Compound & Symmetry & Case & Theory & Remark & Result \\
\hline
Pd₂AgCu₃ & P4/mmm, tetragonal & - & PET-OMat-S (machine-learned potential) & - & lowest zone-centre optic mode frequency (negative when imaginary) 97.85 1/cm \\
NbCuZn & P6̄m2, hexagonal & - & r2SCAN meta-GGA & - & formation enthalpy 0.00 eV/atom \\
Y2RuZn & P4/mmm & - & HSE06 hybrid DFT & - & density of states N(E) averaged over approximately E_F ± 0.2 eV 0.560 states/eV per atom; G_H 42.89 GPa; VRH-averaged elastic modulus E 109.5 GPa; single-crystal elastic constant C11 162.2 GPa; single-crystal elastic constant C12 48.66 GPa; single-crystal elastic constant C13 54.17 GPa \\
LaZn₃Ga & I4mm, tetragonal & - & DFT-LDA & - & density of states N(E) averaged over approximately E_F ± 0.2 eV 0.420 states/eV per atom \\
Ag2SiS3 & Cc & -3% uniaxial strain along [010] & DFT (PBEsol) & - & computed min. direct gap 1.215 eV \\
LaPtZnAl₂ & I4mm, tetragonal & constrained to the SrPtZnAl₂ lattice & HSEsol+SOC & - & density of states N(E) averaged over approximately E_F ± 0.2 eV 0.475 states/eV per atom \\
Sc₂FeRuIn₂ & Amm2, orthorhombic & - & DFT (PBEsol) & - & G_H 59.98 GPa; VRH-averaged elastic modulus E 154.1 GPa; Poisson's ratio (Voigt–Reuss–Hill average) 0.285; longitudinal sound velocity v_l (polycrystalline) 5.103 km s⁻¹; polycrystalline transverse sound velocity 2.800 km s⁻¹; Debye temperature from elastic wave velocities 359.8 K \\
LiYAuAl & F4̄3m, cubic & - & DFT (PBEsol) & - & formation enthalpy -0.65 eV/atom \\
Pb4SSe2Te & R3m & +3% biaxial strain in the (11-20) plane & DFT (PBEsol) & - & elastic strain energy 13.70 meV per atom; average of the two in-plane principal stresses (tension taken as positive) 2.159 GPa \\
CaHe2HfF6 & Fm-3m & - & PET-MAD-S 1.6 (machine-learned potential) & - & formation enthalpy -3.26 eV/atom \\
IrCu3 & Pm-3m & - & SevenNet-0 (machine-learned potential) & - & formation enthalpy 0.13 eV/atom \\
Ta₄CN₃ & P2/m, monoclinic & - & r2SCAN meta-GGA & - & density of states N(E) averaged over approximately E_F ± 0.2 eV 0.290 states/eV per atom \\
Hf3TaO & Pm-3m & +3% uniaxial strain along [110] & r2SCAN meta-GGA & without LO-TO splitting & top zone-centre optical mode 512 1/cm \\
RbCaH2F & P4/mmm & - & AFQMC & - & cohesive energy of the solid 3.203 eV/atom \\
In₄NSb₃ & Pmm2, orthorhombic & - & HSE06 hybrid DFT & - & density of states N(E) averaged over approximately E_F ± 0.4 eV 0.092 states/eV per atom \\
HfPd3 & Pm-3m & - & DFT-LDA & - & lowest zone-centre optic mode frequency (negative when imaginary) 118.6 1/cm \\